Q: What does r2SCAN give for a threefold-coordinated Si with two O and one Si neighbours and an unpaired dangling bond, near the SiO2/Si(001) interface (model 2) (0.9 Å into the amorphous SiO2 from interface 1, total charge 0, reaction: Si• + H2O → Si-OH + H) (remark: one path at one site in one model; the bonds that change differ from those named; only H's modes are counted; not checked against measurements)?
A: The zero-point correction to the forward barrier (with hydrogen) is -0.269 eV, the zero-point correction to the forward barrier (with deuterium) is -0.190 eV, the zero-point correction to the reverse barrier (with hydrogen) is 0.017 eV, the zero-point correction to the reverse barrier (with deuterium) is 0.012 eV, the zero-point correction to the reaction energy (with hydrogen) is -0.286 eV and the zero-point correction to the reaction energy (with deuterium) is -0.202 eV.

Task: estimate the r2SCAN result for an O vacancy near the interface of amorphous Al2O3 on amorphous InGaZnO4 (1.2 Å into the amorphous Al2O3 from interface 1, total charge +2, reaction: H in the O vacancy + H on a nearby anion → the vacancy + H2) (remark: one path at one site in one model; may include a change elsewhere in the stack; only H's modes are counted, with one too many at the saddle; not checked against measurements).
Answer: zero-point correction to the forward barrier (with hydrogen) -0.112 eV, zero-point correction to the forward barrier (with deuterium) -0.079 eV, zero-point correction to the reverse barrier (with hydrogen) 0.011 eV, zero-point correction to the reverse barrier (with deuterium) 0.008 eV, zero-point correction to the reaction energy (with hydrogen) -0.123 eV and zero-point correction to the reaction energy (with deuterium) -0.087 eV

Q: What does r2SCAN give for missing O atom near the interface of amorphous HfO2 with amorphous SiO2 (0.8 Å into the amorphous SiO2 from interface 1, total charge +2, reaction: H in the O vacancy + H on a nearby anion → the vacancy + H2) (remark: one path at one site in one model; an end point may not be fully relaxed; may include a change elsewhere in the stack; more than one step, with one saddle converged; the path dips below its start; the reactants have a lower arrangement; the products have a lower arrangement; only H's modes are counted; not checked against measurements)?
A: The zero-point correction to the forward barrier (with hydrogen) is -0.148 eV, the zero-point correction to the forward barrier (with deuterium) is -0.105 eV, the zero-point correction to the reverse barrier (with hydrogen) is 0.046 eV, the zero-point correction to the reverse barrier (with deuterium) is 0.033 eV, the zero-point correction to the reaction energy (with hydrogen) is -0.194 eV and the zero-point correction to the reaction energy (with deuterium) is -0.137 eV.

Q: What does r2SCAN give for a •N≡Ga3 center near the Si3N4 interface with polar GaN surfaces (0.9 Å into the GaN from interface 2, the N face, (000-1), of GaN against Si3N4, total charge +1, reaction: N-H + H on an anion → bare N + H2) (remark: one path at one site in one model; an end point may not be fully relaxed; the end is hardly a minimum; more than one step, with one saddle converged; the path dips below its start; only H's modes are counted; not checked against measurements)?
A: The zero-point correction to the forward barrier (with hydrogen) is -0.243 eV, the zero-point correction to the forward barrier (with deuterium) is -0.172 eV, the zero-point correction to the reverse barrier (with hydrogen) is -0.018 eV, the zero-point correction to the reverse barrier (with deuterium) is -0.013 eV, the zero-point correction to the reaction energy (with hydrogen) is -0.225 eV and the zero-point correction to the reaction energy (with deuterium) is -0.159 eV.

Task: estimate the r2SCAN result for a Si_3≡Si• centre near the interface of SiO2 on Si0.75Ge0.25(001) strained to Si (0.8 Å into the Si0.75Ge0.25 from interface 2, total charge 0, reaction: Si• + H2O → Si-OH + H) (remark: one path at one site in one model; the bonds that change differ from those named; the released atom ends up bonded, not free; the reactants have a lower arrangement; only H's modes are counted; not checked against measurements).
Answer: zero-point correction to the forward barrier (with hydrogen) -0.205 eV, zero-point correction to the forward barrier (with deuterium) -0.145 eV, zero-point correction to the reverse barrier (with hydrogen) -0.074 eV, zero-point correction to the reverse barrier (with deuterium) -0.052 eV, zero-point correction to the reaction energy (with hydrogen) -0.132 eV and zero-point correction to the reaction energy (with deuterium) -0.093 eV

Q: What does r2SCAN give for an In dangling-bond defect (two In–P back bonds, one In–O) in the interfacial region of Al2O3 on In-terminated InP(001) (0.5 Å into the InP from interface 1, the upper cation-terminated (001) face of InP against Al2O3, total charge +1, reaction: In-H + H in a bond of the channel → bare In + H2) (remark: one path at one site in one model; the bonds that change differ from those named; an end point may not be fully relaxed; the path dips below its start; only H's modes are counted; not checked against measurements)?
A: The zero-point correction to the forward barrier (with hydrogen) is -0.115 eV, the zero-point correction to the forward barrier (with deuterium) is -0.081 eV, the zero-point correction to the reverse barrier (with hydrogen) is -0.069 eV, the zero-point correction to the reverse barrier (with deuterium) is -0.048 eV, the zero-point correction to the reaction energy (with hydrogen) is -0.046 eV and the zero-point correction to the reaction energy (with deuterium) is -0.033 eV.

Task: estimate the r2SCAN result for a regular Si-O bond near the interface of nitrided SiO2 on 4H-SiC(11-20) (0.7 Å into the amorphous SiO2 from interface 1, total charge 0, reaction: Si-O + HF → Si-F + H-O) (remark: one path at one site in one model; an end point may not be fully relaxed; only H's modes are counted, with one too many at the saddle; not checked against measurements).
Answer: zero-point correction to the forward barrier (with hydrogen) -0.068 eV, zero-point correction to the forward barrier (with deuterium) -0.048 eV, zero-point correction to the reverse barrier (with hydrogen) -0.084 eV, zero-point correction to the reverse barrier (with deuterium) -0.060 eV, zero-point correction to the reaction energy (with hydrogen) 0.016 eV and zero-point correction to the reaction energy (with deuterium) 0.012 eV

Task: estimate the r2SCAN result for a Si₂Ge≡Si• defect at a HfO2/SiO2 dielectric on Si0.75Ge0.25(001) pseudomorphic to Si (0.4 Å into the Si0.75Ge0.25 from interface 1, the upper (001) face of Si0.75Ge0.25 against SiO2, total charge +1, reaction: Si-H + H in a bond of the channel → bare Si + H2) (remark: one path at one site in one model; the reactants have a lower arrangement; only H's modes are counted; the same calculation in HSE06 missed its lab check).
Answer: zero-point correction to the forward barrier (with hydrogen) -0.058 eV, zero-point correction to the forward barrier (with deuterium) -0.041 eV, zero-point correction to the reverse barrier (with hydrogen) -0.005 eV, zero-point correction to the reverse barrier (with deuterium) -0.004 eV, zero-point correction to the reaction energy (with hydrogen) -0.053 eV and zero-point correction to the reaction energy (with deuterium) -0.038 eV

Task: estimate the r2SCAN result for silicon dangling bond with two N neighbors and one O neighbor, near the interface between Si(001) and Si2N2O (3.4 Å into the amorphous Si2N2O from interface 2, total charge 0, reaction: Si• + H2O → Si-OH + H) (remark: one path at one site in one model; the bonds that change differ from those named; the released atom ends up bonded, not free; only H's modes are counted; not checked against measurements).
Answer: zero-point correction to the forward barrier (with hydrogen) -0.231 eV, zero-point correction to the forward barrier (with deuterium) -0.164 eV, zero-point correction to the reverse barrier (with hydrogen) -0.102 eV, zero-point correction to the reverse barrier (with deuterium) -0.072 eV, zero-point correction to the reaction energy (with hydrogen) -0.129 eV and zero-point correction to the reaction energy (with deuterium) -0.092 eV

Q: What does r2SCAN give for a regular As-As bond near the Al2O3/As-terminated In0.5Ga0.5As(001) interface (1.2 Å into the In0.5Ga0.5As from interface 2, the lower As-terminated (001) face of In0.5Ga0.5As against Al2O3, total charge 0, reaction: As-As + H2O → As-OH + H-As) (remark: one path at one site in one model; an end point may not be fully relaxed; a doubtful saddle; no saddle lies above both ends; more than one step, with one saddle converged; the path dips below its start; only H's modes are counted; not checked against measurements)?
A: The zero-point correction to the forward barrier (with hydrogen) is -0.090 eV, the zero-point correction to the forward barrier (with deuterium) is -0.064 eV, the zero-point correction to the reverse barrier (with hydrogen) is 0.000 eV, the zero-point correction to the reverse barrier (with deuterium) is 0.000 eV, the zero-point correction to the reaction energy (with hydrogen) is -0.090 eV and the zero-point correction to the reaction energy (with deuterium) is -0.064 eV.

Q: What does r2SCAN give for a regular O atom near the interface of amorphous SiO2 on amorphous InGaZnO4 (0.8 Å into the amorphous InGaZnO4 from interface 1, total charge +1, reaction: O-H → H on another O, sought towards the channel's middle) (remark: one path at one site in one model; may include a change elsewhere in the stack; only H's modes are counted, with one too many at the saddle; not checked against measurements)?
A: The zero-point correction to the forward barrier (with hydrogen) is -0.069 eV, the zero-point correction to the forward barrier (with deuterium) is -0.049 eV, the zero-point correction to the reverse barrier (with hydrogen) is -0.087 eV, the zero-point correction to the reverse barrier (with deuterium) is -0.062 eV, the zero-point correction to the reaction energy (with hydrogen) is 0.019 eV and the zero-point correction to the reaction energy (with deuterium) is 0.013 eV.

Q: What does r2SCAN give for a Ge dangling bond (backed by three Ge) near the interface of SiO2 on Ge(001) (0.7 Å into the Ge from interface 1, total charge 0, reaction: Ge• + H2 → Ge-H + H) (remark: one path at one site in one model; only H's modes are counted; not checked against measurements)?
A: The zero-point correction to the forward barrier (with hydrogen) is -0.122 eV, the zero-point correction to the forward barrier (with deuterium) is -0.086 eV, the zero-point correction to the reverse barrier (with hydrogen) is -0.007 eV, the zero-point correction to the reverse barrier (with deuterium) is -0.005 eV, the zero-point correction to the reaction energy (with hydrogen) is -0.115 eV and the zero-point correction to the reaction energy (with deuterium) is -0.081 eV.